Simulation summary

When tin at the lanthanum position (SnLa) in hexagonal lanthanum oxide (net magnetization 0 μB (q = -1), 1 μB (q = -2), metastable geometry for q = -1) is calculated with HSE06 (remark: one charge is never the lowest (negative U); one vibration describes it poorly; the host also self-traps holes; such values missed their lab check), the emission bandwidth at 0 K for hole capture by a center of charge -2 is 0.39 eV.